First-principles data

With GGA-PBEsol, we obtain for TaMo (I4/mmm) a density of states within about 0.4 eV of the Fermi level of 0.643 states/eV per atom.

With HSE06, we obtain for a neutral Sn antisite on the Nb site (Sn_Nb) in NbNiSn (P63/mmc) (36-atom simulation cell) a density of states within about 0.4 eV of the Fermi level of 0.413 states/eV per atom.

With GGA-PBEsol, we obtain for Ga substituting for In (site 1 of 3) in PdIn6 (P4/mmm) (1 in 24) a density of states within about 0.4 eV of the Fermi level of 0.457 states/eV per atom.

Calculations on In-site Zn (Zn_In) in ordered In0.5Ga1.5NSb (C2) (1/4 substitution) with GAM yield a density of states within about 0.4 eV of the Fermi level of 0.194 states/eV per atom.

With r2SCAN+rVV10, we obtain for Mn substituting for Fe (site 2 of 2) in Fe4CoNi15 (P4/mmm) (25% Mn) a density of states within about 0.4 eV of the Fermi level of 0.662 states/eV per atom, a spin polarisation near the Fermi level of -58.12 %, a net spin moment of the cell of 25.62 μB and a largest spin moment on one atom of 3.628 μB.

With GGA-PBEsol, we obtain for AgSn4 (Ccce) a density of states within about 0.4 eV of the Fermi level of 0.447 states/eV per atom.

Calculations on In-site Fe (Fe_In) in PtIn2 (Fm-3m) (1/16 substitution) with TM yield a density of states within about 0.4 eV of the Fermi level of 0.466 states/eV per atom, a spin polarisation near the Fermi level of -16.39 % and a largest spin moment on one atom of 3.112 μB.

Calculations on the neutral H interstitial (H_i) in ZrCu2Sn (P63/mmc) (32-atom simulation cell) with HISS yield a density of states within about 0.4 eV of the Fermi level of 0.238 states/eV per atom.

With HSE06, we obtain for Si-site Sb (Sb_Si) (site 1 of 2) in Ba2NiSi3 (P-62m) (1/18 substitution) a density of states within about 0.4 eV of the Fermi level of 0.281 states/eV per atom.

Calculations on Ta-site Hf (Hf_Ta) (site 2 of 4) in ordered Ta0.5Nb0.5As0.125P0.875 (Cm) (1/8 substitution) with r2SCAN-L yield a density of states within about 0.4 eV of the Fermi level of 0.331 states/eV per atom.

Calculations on Au9CuIn2 (P4/mmm) with AM05 yield a density of states within about 0.4 eV of the Fermi level of 0.318 states/eV per atom.

With HSE06, we obtain for Hf3WAl8 (Cm) a density of states within about 0.4 eV of the Fermi level of 0.386 states/eV per atom.

Calculations on a neutral Zr antisite on the Hf site (Zr_Hf) in ordered Hf0.25Zr0.75 (Pmm2) (32-atom simulation cell) with r2SCAN+SOC yield a density of states within about 0.4 eV of the Fermi level of 0.980 states/eV per atom.

With MS1, we obtain for BaIrGa2 (P63/mmc) a density of states within about 0.4 eV of the Fermi level of 0.650 states/eV per atom.

Calculations on Sc3AuO (I4/mcm) with HSE06 yield a density of states within about 0.4 eV of the Fermi level of 0.208 states/eV per atom.

Calculations on Ca3N (P63/mcm) with LDA yield a density of states within about 0.4 eV of the Fermi level of 0.566 states/eV per atom.